Q: What does r²SCAN+rVV10 give for monoclinic Ba2P7I in P21/m (at 600 K)?
A: The cubic force at classical thermal amplitudes (% of harmonic) is 24, the 4ph percentage of the scattering rate of heat-carrying modes is 15 and the percent of lattice heat conduction due to interband phonon tunneling is 19.

Q: What does DFT (r2SCAN) give for rhombohedral ZnAlPSe in R3m (at 300 K)?
A: The cubic force at classical thermal amplitudes (% of harmonic) is 18, the 4ph percentage of the scattering rate of heat-carrying modes is 12 and the percent of lattice heat conduction due to interband phonon tunneling is 0.00.